First-principles data

Q: What does DFT (PBEsol) give for trigonal YLuAl2O6 (P-3m1) (+1% biaxial strain parallel to (10-10))?
A: The calculated Eg is 3.4 eV.

Q: What does LDA (VWN) give for MnAu (R-3m) (remark: not the ground state; doubtful)?
A: The average DOS within approximately ±0.2 eV of the Fermi level is 0.636 states/eV per atom and the spin polarization ratio near the Fermi energy is -44.67 %.